First-principles data

## Zr3Cl4F2, two-dimensional (2D) nanosheet, +1.5% uniaxial strain in its plane, at right angles to a shortest lattice vector
SevenNet-l3i5 (machine-learned potential) results
strain-induced change in total energy: 1.308 meV atom⁻¹
uniaxial membrane stress (negative in compression): 0.924 N/m

## ordered Mg0.5Zn0.5O (P-4m2), -1% biaxial strain in the (001) plane
SevenNet-l3i5 (machine-learned potential) results
strain-induced change in total energy: 0.761 meV atom⁻¹
average in-plane stress (tensile positive): -1.006 GPa

## Nb2CN (R-3m), -0.5% biaxial strain in the (10-10) plane
SevenNet-0 (machine-learned potential) results
strain-induced change in total energy: 0.690 meV atom⁻¹
average in-plane stress (tensile positive): -2.007 GPa

## ordered Ge0.25Si0.75 (Pmc2_1), +6.75% shear strain between [001] and [100]
DFT-LDA results
strain-induced change in total energy: 14.07 meV atom⁻¹
shearing stress: 3.319 GPa

## L12 La3In (Pm-3m), +2% biaxial strain in the (110) plane, other dimensions held
MACE-MPA-0 (machine-learned potential) results
strain-induced change in total energy: 6.947 meV atom⁻¹
average in-plane stress (tensile positive): 1.630 GPa

## Al12As9SbP2 (Pm), +1.2% biaxial strain in the (010) plane
DFT (PBEsol) results
remark: doubtful: it includes the strain energy of another functional's geometry
strain-induced change in total energy: 7.142 meV atom⁻¹

## BaSrHf2O6 (Fm-3m), -3.6% biaxial strain in the (001) plane
DFT (PBE) results
strain-induced change in total energy: 50.46 meV atom⁻¹
average in-plane stress (tensile positive): -16.43 GPa

## ordered Si1.5Ge0.5C (Cc), +2.4% biaxial strain in the (001) plane, other dimensions held
DFT (PBEsol) results
strain-induced change in total energy: 17.80 meV atom⁻¹
average in-plane stress (tensile positive): 8.915 GPa